Formula	Case	Method	Remark	log10 of the forward rate coefficient in s⁻¹ at 200 °C	log10 of the forward rate coefficient in s⁻¹ at 300 °C	log10 of the forward rate coefficient in s⁻¹ at 400 °C
the reaction Ru(chd)(CO)3* → Ru(CO)3* + chd* on Ru(10-15) precovered with 5.9 O per nm²	1.69 nm² cell, chd: 1,3-cyclohexadiene	harmonic transition-state theory on rev-vdW-DF2	this method missed its lab check on clean surfaces' barriers; a ligand is bound by another atom than usual; the layer rearranges into a higher form than its reference, and a lower one may exist; an adsorbed state may be short-lived; the barrier may be far too high, as the path may not begin at the reactant's lowest pose; the search may have missed a lower arrangement of the layer; DFT didn't follow the whole path; may be too fast, as any rise to the separated fragments isn't counted	-0.9	1.8	3.7